- HfAu5 (Cmmm): DFT-PBEsol softest optical mode frequency at q = 0 (negative if unstable) 60.07 cm^-1
- MgPbSSe (P-6m2), +1.6% isotropic strain within the (0001) plane: DFT-PBEsol unit-cell parameter a 3.982 Å, c lattice constant 13.70 Å, ρ_calc 6.050 g/cm^3, ⟨d_NN⟩ 2.817 Å, shortest Se–neighbor distance in the first coordination shell 2.741 Å, maximum distance from Se to its first-shell neighbors 3.058 Å
- Cd3Zn3S2Se4 (Pm), +0.8% isotropic strain within the (001) plane: DFT-HSE06 calculated minimum direct band gap 1.773 eV
- strontium peroxide (Pnma): DFT-PBEsol maximum distance from Sr to its first-shell neighbors 2.549 Å
- Hg5S4Te (I-4): DFT-r2SCAN atomic volume 27.8 A^3/atom
- PbCd2S3 (P3m1): AM05 (remark: doubtful: it includes the strain energy of another functional's geometry) heat of formation -0.48 eV per atom
- W4AuGeC2 (P-6m2): DFT-r2SCAN heat of formation 0.19 eV per atom
- MgLa2FeO6 (C2/m): PBEsol+SOC calculated E_gap 0.00 eV
- In7As5Sb2 (R3m): DFT-r2SCAN calculated E_gap 0.00 eV
- NaGaTe2 (P-4m2): DFT-r2SCAN strong-absorption edge at α = 10 × 10⁴ cm⁻¹ 2.625 eV, optical reflectance for 589 nm light 22.59 %, refractive index at 589 nm 2.805, absorption index k at 589 nm 0.119, refractive index at 193 nm 1.752, absorption index k at 193 nm 2.139
- ZnOsPd6 (P4/mmm): vdW-DF-cx mean density of states in a window of roughly ±0.2 eV centred on E_F 0.990 states/eV per atom
- CsRbCdNiF6 (F-43m), spins ferromagnetic: MS0 (remark: doubtful: it includes the strain energy of another functional's geometry) heat of formation -2.47 eV per atom
- BaSrAl2F10 (Imm2): DFT-HSE06 heat of formation -3.71 eV per atom
- Fe5Pt3 (I4/mmm): DFT-r2SCAN atomic volume 13.5 A^3/atom
- Ba2Mg4PdPt (Pm): DFT-PBEsol mean density of states in a window of roughly ±0.4 eV centred on E_F 0.545 states/eV per atom
- Zr3FeSe6 (R-3): PBEsol+SOC mean density of states in a window of roughly ±0.2 eV centred on E_F 0.644 states/eV per atom, maximum local spin moment 2.875 μ_B, largest magnitude of the atomic orbital moment μ_L 0.186 μ_B
- Ca2CrO3Cl (P4/nmm): rVV10 (remark: without LO-TO splitting) highest-frequency Γ mode without LO–TO splitting 691 cm^-1
- CoRhAs2 (Pmc21): DFT-r2SCAN bulk modulus B 170 GPa
- Ca3Cd4In2 (C2/m): vdW-DF (remark: doubtful: it includes the strain energy of another functional's geometry) heat of formation -0.40 eV per atom
- Sc3Co2Zn (P4/mmm): HISS atomic volume 17.4 A^3/atom
- Hg5Se4Te (R3m), on the lattice of Cd5Se4Te: DFT-PBEsol calculated E_gap 0.00 eV
- Ti3Cu5 (Cmmm), same cell size and shape as Ti3Co5: BEEF-vdW mean density of states in a window of roughly ±0.2 eV centred on E_F 0.985 states/eV per atom
- LaCdIn5 (P4/mmm): BEEF-vdW (remark: doubtful) mean density of states in a window of roughly ±0.2 eV centred on E_F 0.439 states/eV per atom
- UCu2Sn2 (P4/nmm): DFT-HSE06 calculated E_gap 0.00 eV